Calculated properties

* AlN(10-10) carrying 8.6 × 10¹⁴ HCl cm⁻² on a termination of one NH2 per top Al and one H per top N, 0.93 nm² supercell: r2SCAN+rVV10 (remark: a rebuilt layer, which a real surface needn't reach) mean net atomic charge (Bader) of added H with 1 N neighbours 0.41 e
* 2H-tungsten disulphide in #194, point defect Ti_W, 2H polytype, at the measured lattice, charge 0, atom: W with 6 S at 2.39 to 2.40 Å, 3.2 Å from the defect: PBEsol ΔSCF on r2SCAN geometries (remark: such values missed their lab check, which had only other elements) ΔBE(W 4f) vs. defect-free bulk -0.32 eV
* a-InGaZnO4 (cooling rate 3 K/ps), In atom (bonded to 5 O at 2.04 to 2.52 Å), defect-free, melt-quenched sample 6: DFT (r2SCAN) (remark: such values missed their lab check, which had only other elements; a learned potential made the glass) ¹¹⁵In quadrupole coupling C_Q (eQV_zz/h) -261 MHz, electric field gradient asymmetry parameter 0.54
* Sc-doped polar orthorhombic Hf0.5Zr0.5O2 (Pca2₁) with Sc on 12.5% of cation sites and charge-compensating vacancies on 3.12% of O sites, (001) layer under equibiaxial strain of -2%, one Hf14Zr14Sc4O62 special quasi-random cell, domain-wall-free switching with interchange of spacer and polar sublayers: DFT (r2SCAN) (remark: not checked against measurements; the polar phase is strongly distorted) polarization reversal barrier 43.7 meV per formula unit, total energy change on polarization reversal with the dopant configuration frozen 37.7 meV per formula unit, spontaneous polarisation along c, taken as half the switched charge 41.7 μC cm⁻²
* monoclinic HfO2 in P21/c, Sr on Hf's site next to Ta on Hf's site, in its lowest form at each charge: DD-r2SCAN (remark: not checked against measurements) relaxation volume ΔV_rel of the -1 charge state, Fermi energy at the valence band edge 10.0 Å3, relaxation volume of the defect with charge -1, electron chemical potential at the CBM 8.8 Å3, rate of change of the formation energy with equibiaxial tensile strain in (001), charge -1, Fermi level at the top of the valence band -223 meV/%, first derivative of the defect formation energy with respect to tensile strain, [100] uniaxial stress, q = -1, Fermi level pinned at the top of the valence band -108 meV/%
* Ga-Zn-O in the amorphous phase (Ga:Zn at. ratio 1:2), O atom (bonded to 4 Zn; to 5 Zn without the defect; 2.89 Å from the defect) at an O vacancy (charge +2; the missing O was bonded to 1 Ga and 3 Zn; nearest metals Ga at 2.1 Å, Zn at 2.4 Å, Zn at 2.4 Å, Zn at 2.6 Å and Zn at 3.3 Å): DFT (r2SCAN) (remark: not checked against measurements; a learned potential made the glass; includes a lasting rearrangement of the glass; without the cell's charged background, about 0.2 eV higher per unit of positive charge; with the core hole its sign may differ) O 1s XPS binding energy shift (initial-state approximation) referenced to the mean of all O sites in the defect-free film 0.03 eV, ΔE_B(O 1s, initial state) with respect to the same site in the defect-free cell -0.23 eV
* reaction AlH2(Cp)* → AlH2* + (Cp)* on Al-terminated NiAl(100): harmonic transition-state theory on RPBE//rev-vdW-DF2 (remark: the barrier may be far too high, as the top wasn't joined to the reactant; no saddle, as the path falls straight to the products) 300 °C reverse rate constant per site at unit coverages, log10(k/s⁻¹) 2.9, log10 of the reactive uptake coefficient per gas-surface collision at T = 300 °C 0.0
* clean Rh(111), ordered monolayer of the carboxylic acid C12H24O2 (R-COOH → RCOO* + ½ H2, R = undecyl): BEEF-vdW on rev-vdW-DF2 geometries (remark: not checked against measurements; a small difference, which magnifies errors) incremental reaction energy per added molecule (4.02 → 4.60 nm⁻², negative if exothermic) -0.7 eV, incremental reaction energy per added molecule (4.60 → 5.36 nm⁻², negative if exothermic) -1.9 eV
* amorphous In-Zn oxide (In:Zn = 1:5), O atom (bonded to 1 In and 3 Zn; 3.50 Å from the defect) at an O vacancy holding one H (charge +1; as H on metal; the missing O was bonded to 1 In and 3 Zn; nearest metals Zn at 2.1 Å, Zn at 2.2 Å, Zn at 2.4 Å, In at 2.4 Å and Zn at 3.1 Å): DFT (r2SCAN) (remark: not checked against measurements; a learned potential made the glass; without the cell's charged background, about 0.2 eV higher per unit of positive charge; with the core hole its sign may differ) O 1s XPS binding energy shift (initial-state approximation) referenced to the mean of all O sites in the defect-free film 0.70 eV, ΔE_B(O 1s, initial state) with respect to the same site in the defect-free cell 0.24 eV
* NiSi (nickel monosilicide) in #62, point defect Hf_Ni: RPBE on r2SCAN geometries (remark: not checked against measurements) Hf impurity formation energy, referenced to bulk Hf and bulk Ni 2.08 eV
* NbC (niobium(IV) carbide) in #225, dissolved V, chemical-potential range limited by precipitation of the pure elements or by vacancies forming spontaneously, without other compounds as competing phases: optB86b-vdW on r2SCAN geometries (remark: not checked against measurements; this route is in doubt) Nb-rich equilibrium activation enthalpy of interstitial diffusion, with its most stable site as the zero of energy 7.86 eV, C-rich equilibrium activation enthalpy of interstitial diffusion, with its most stable site as the zero of energy 7.99 eV
* amorphous In-Ga-Zn oxide (In:Ga:Zn = 5:1:6), O atom (bonded to 2 In, 1 Ga and 1 Zn; to 1 In, 1 Ga and 1 Zn without the defect; 2.93 Å from the defect) at interstitial H (charge -1; as a hydroxyl; nearest metals Zn at 2.4 Å, In at 2.4 Å, Zn at 2.4 Å, In at 2.5 Å and Zn at 2.9 Å): HSE06 on r2SCAN geometries (remark: such values missed their lab check; a learned potential made the glass; the structure isn't a minimum in HSE06; it may ionize in a larger cell; metals trap two of the electrons, and in HSE06 such forms are almost never as stable as charge +1) ¹⁷O QCC (C_Q) 3.40 MHz
* conversion of one Mo(PF3)6(g) with 18 CH3CH2OH(g) to Mo(s), releasing 18 CH3CHO(g), 6 PH3(g) and 18 HF(g): rev-vdW-DF2 (remark: this method missed its lab check, putting depositions too far uphill) Gibbs free energy of reaction at 400 °C and 1 bar partial pressure of each gas -0.62 eV
* In-Zn-O in the amorphous phase (In:Zn at. ratio 5:1), O atom (bonded to 3 In and 1 Zn at 1.99 to 2.22 Å), defect-free, melt-quenched sample 5: DFT (r2SCAN) (remark: such values missed their lab check; a learned potential made the glass) ¹⁷O QCC (C_Q) -1.18 MHz, electric field gradient asymmetry parameter 0.74
* H at an interstitial site in amorphous In-Si oxide (In:Si = 14:1 at. ratio), total charge -1, r(H–In)₁ = 1.87 Å, r(H–In)₂ = 1.90 Å, r(H···O) = 2.31 Å to the nearest O: DFT (r2SCAN) (remark: a learned potential made the glass; this method's wavenumbers just missed their lab check) frequency of the highest harmonic H mode 1478 1/cm, H Bader charge -0.43 e
* Cu_4/m-WO3(001) (clean surface), most favorable adsorption geometry found, cluster unreacted with the surface: rev-vdW-DF2 (remark: the same calculation in r2SCAN+rVV10 missed its lab check; the flat form isn't level) energy gain per atom on clustering of isolated adatoms (positive if clustering is favorable) -0.39 eV, energy to remove one atom from the cluster as an isolated adatom -0.40 eV, E_form per atom (vs. bulk metal) 0.85 eV, cohesive energy per atom of the adsorbed cluster, including its bonding to the surface, vs. free atoms (positive = bound) 2.75 eV, fragmentation energy into adsorbed clusters of 2 and 2 atoms 0.27 eV
* Ni-terminated δ-Ni2Si(100) with Ir substituted for one Si atom 3.5 Å below the surface, b < a < c setting: rev-vdW-DF2 (remark: this method missed its lab check on pure metals; the clean slab may be magnetic) formation energy of substitutional Ir on the Si site (referenced to the elemental solids) 2.75 eV
* SiH2Cl on Si-terminated tetragonal WSi2(112) with 14.5 preadsorbed Si atoms/nm², supercell area of 1.24 nm²: RPBE//rev-vdW-DF2 (remark: the same calculation in rev-vdW-DF2 missed its lab check on clean surfaces; the surface itself rearranges; the search may have missed a lower arrangement of the layer) formation energy referenced to gas-phase SiH4, HCl and H2 -1.36 eV, ΔΔE_ads vs. clean surface (positive = weaker binding) -0.16 eV
* ruthenium (10-10) surface, bare before adsorption, with 8.7 × 10¹⁴ S atoms/cm² adsorbed, reaction 1/2 S2(g) → S(surface), 0.92 nm² supercell: r2SCAN+rVV10 (remark: this method missed its lab check; r2SCAN+rVV10's magnetism here may be an artefact) mean energy change of the reaction on going from zero to this coverage -3.45 eV, coverage-averaged reaction energy, 6.5 nm⁻² → this coverage -3.19 eV
* gas-phase dissociative ionization e⁻ + SiF3(iPr-amd) → SiF2(iPr-amd) + F⁺ + 2 e⁻, iPr-amd: N,N'-diisopropylacetamidinato: PBE0-D3(BJ)//ωB97X-D3(BJ) (remark: not checked against measurements) thermochemical threshold E_th(0 K) 24.08 eV
* shorted capacitor of monoclinic (P21/c) ZrO2 (001) between O-ended IrO2(100) electrodes, 8 cation planes thick, clamped to the polar phase's lattice, twofold axis a along the polar phase's long axis, rutile IrO2 strained to fit the film, single domain: PBEsol with a finer k-mesh on r2SCAN+rVV10 geometries (remark: not checked against measurements; an electrode reconstructed; an electrode reconstructed in the reference capacitor; an interface reacted in the reference capacitor; the film didn't stay polar in the reference capacitor) energy relative to the same capacitor with a film that started polar 29 meV per formula unit
* hydroxyl-terminated α-Al2O3(0001) (15.3 μ-OH/nm²), band of the rock of CH3 bonded to N (mixed with the antisymmetric deformation of CH3 bonded to N; the highest in wavenumber of 3 such; one mode per cell) at the reacting site before the step O-H* + O-SiMe2(NMe2)* → (O)2SiMe2* + HNMe2 (earlier: SiMe2(NMe2)2 binds at O-H and loses NMe2 as HNMe2), 1.4 nm² surface cell: rev-vdW-DF2 (remark: such values missed their lab check in r2SCAN+rVV10) harmonic wavenumber 1253 1/cm
* amorphous indium gallium zinc oxide with an atomic ratio of In:Ga:Zn = 2:1:2, O atom (of those within 4 Å) whose 1s level changes most at an O vacancy holding one H (charge -1; with two electrons trapped on metals): r2SCAN ΔSCF (remark: not checked against measurements; a learned potential made the glass; without the cell's charged background, about 0.2 eV higher per unit of positive charge; most sites may ionize in a larger cell; some sites aren't minima in HSE06; some sites include a lasting rearrangement of the glass; most sites are probably less stable than at charge +1) O 1s core-level binding energy shift relative to the O average in the defect-free film, averaged over the 3 sites bonded to 1 In and 3 Zn -0.53 eV
* atomic N adsorbed on Ge(111), with one H on each top Ge atom, coverage 0.80 per nm²: RPBE-D3//r2SCAN+rVV10 (remark: not checked against measurements; at best metastable, as a reacted form is lower in r2SCAN+rVV10; a bond of the surface opens) E_ads (negative for stable adsorption) -2.57 eV, adsorption energy using one-half the total energy of free N2 as the zero 2.49 eV